Computed values

PBEsol on HSE06 geometries gives a Li–Sn defect pair (Li_Ga–Sn_Ga) in β-Ga2O3 (C2/m) (charge +1, spin 1, on the Ga site with 4 O at a mean 1.84 Å and the Ga site with 6 O at a mean 2.00 Å, about Cs symmetry, nucleus: Ga with 4 O at 1.82 to 1.86 Å, 3.31 Å from the atom with the most spin, mean of 2 alike) (remark: the isotropic part lacks core polarization) an A_iso(⁶⁹Ga) of -9.80 MHz and a dipolar hyperfine coupling T(⁶⁹Ga) (A∥ = A_iso + 2T) of 0.35 MHz.
HSE06 predicts that interstitial Mn in monoclinic ZrO2 (P21/c) (in the lowest form on its migration path) (remark: a rival form or path lies close; the supercell may bias an open shell's anisotropy; not checked against measurements) has a lowest principal value of the elastic dipole tensor for q = +2, EF = E_VBM (positive = expansive) of 3.8 eV, a middle of the three eigenvalues of the elastic dipole P, charge state q = +2, Fermi level pinned at the VBM, P > 0 for expansion of 10.5 eV and a most positive principal value of the elastic dipole tensor for charge state +2, Fermi level pinned at the VBM (positive for an expansive defect) of 14.4 eV.